According to r²SCAN, the Sc-Ag-Au-Al compound Sc3AgAu2Al3 [P31c, #159] (remark: doubtful) has an alloy formation enthalpy from the P-62c parent compounds ScAuAl and ScAgAl of 6.828 meV per atom.